| Formula | Space group | Method | Elastic shear modulus [GPa] | Elastic modulus [GPa] | experimental value |
|---|---|---|---|---|---|
| hexagonal Os₃Tc₂C | P6₃/mmc, #194 | DFT (r2SCAN) | 164 | 430 | - |
| spinel CdAl2S4 | Fd-3m | DFT (r2SCAN) | 36.3 | 95.7 | - |
| K2InGaSn4 | Cc | r2SCAN+rVV10 | 29 | 69 | - |
| monoclinic Mg₂SrTeO₆ | C2/m, #12 | DFT (r2SCAN) | 51 | 128 | - |
| tetragonal InCu₂Sc₂ | P4/mbm, #127 | DFT (r2SCAN) | 50 | 126 | - |
| monoclinic Rb₂BrCl₅ | P2₁/m, #11 | r2SCAN+rVV10 | 6 | 16 | - |
| MnPtO4 | P21212 | r2SCAN+U | 116 | 298 | - |
| Sc3SeS2 | P-3m1 | DFT (r2SCAN) | 55 | 139 | - |
| orthorhombic YTe₃ (yttrium tritelluride) | Cmcm, #63 | DFT (r2SCAN) | 20 | 50 | - |
| orthorhombic Tc₃Mo₂Nb₃ | Pmmm, #47 | DFT (r2SCAN) | 122 | 316 | - |
| monoclinic Ni₂La₂O₅ | C2/c, #15 | r2SCAN+U | 41 | 111 | - |
| SrHfV2O8 | P-1 | DFT (r2SCAN) | 49 | 128 | - |
| trigonal TiPt₂O₆ | P321, #150 | r2SCAN+U | 101 | 266 | - |
| orthorhombic Pd₄Lu₅La₃ | Pmm2, #25 | DFT (r2SCAN) | 21 | 55 | - |
| tetragonal SnZn₂P₂Te | I4̄m2, #119 | r2SCAN+rVV10 | 36 | 91 | - |
| Au4CdP12 | P21/c | DFT (r2SCAN) | 37 | 96 | - |
| tetragonal Bi₂Mg | I4₁22, #98 | r2SCAN+rVV10 | 11 | 29 | - |
| rhombohedral In₂MgSe₂I₂ | R3̄m, #166 | r2SCAN+rVV10 | 13 | 33 | - |
| trigonal Sr₂C₁₂HF | P3m1, #156 | DFT (r2SCAN) | 79 | 194 | - |
| rhombohedral MnNiO₂ | R3̄m, #166 | r2SCAN+U | 86 | 224 | - |
| Cu2WS4 | P-42c | r2SCAN+rVV10 | 17 | 43 | - |
| Pt2SnS6 | P-31m | r2SCAN+rVV10 | 22 | 55 | - |
| tetragonal Pt₂MgY | P4/mmm, #123 | DFT (r2SCAN) | 38 | 102 | - |
| rhombohedral WSn₂MgO₆ | R3, #146 | DFT (r2SCAN) | 21 | 50 | - |
| cubic Ta₃Ti | Pm3̄n, #223 | DFT (r2SCAN) | 45 | 124 | - |
| tetragonal Co₂RbSb₂ | I4/mmm, #139 | DFT (r2SCAN) | 18 | 44 | - |
| orthorhombic Ir₂W₅B₁₄ | Pmmn, #59 | DFT (r2SCAN) | 235 | 564 | - |
| L10 HgPt | - | DFT (r2SCAN) | 36 | 101 | - |
| trigonal GaIn₃Ba₂P₄ | P3m1, #156 | r2SCAN+rVV10 | 36 | 90 | - |
| monoclinic FeNbO₄ (ferric niobate) | C2/m, #12 | r2SCAN+U | 61 | 165 | - |
| orthorhombic BePtSc | Cmcm, #63 | DFT (r2SCAN) | 51 | 137 | - |
| cubic titanium trialuminide | - | DFT-PBEsol | 75 | 183 | TiAl3 (tI8, I4/mmm): shear modulus = 93 GPa (polycrystal, average of single-crystal constants); TiAl3 (I4/mmm): Young's modulus = 215 GPa |